First-principles data

Calculations on near-interfacial V_O in an amorphous ZrO2/Al2O3 bilayer, both layers amorphous (3.2 Å into the amorphous ZrO2 from interface 1, at a site bonded to 3 Zr) with TASK (remark: one site in one model; shallow levels aren't counted; a lower structure may be missing) yield an equilibrium charge state for E_F = E_VBM of a-ZrO2 of 2 e and a stable charge q with the Fermi energy at the amorphous ZrO2 conduction-band edge of 0.00 e.